Computed values

formula	symmetry	functional	E_f [eV/atom]
HeSi	Fd-3m	r²SCAN	0.5